C2 Ge1 S1 Zr4 (11-20) (No. 187) (film 8.4 angstroms in thickness) was studied in DFT-HSE06, where its workfunction equals 3.15 eV.

Within GAM, Fe substituting for Mn in TiMnRhSn (F-43m) (1 in 8) (remark: doubtful: the moment doesn't fit the electron count, so bands are partly filled on this k-mesh) is found to have a M_tot per cell of 24.89 μ_B and a highest spin magnetic moment among all atomic sites of 3.637 μ_B.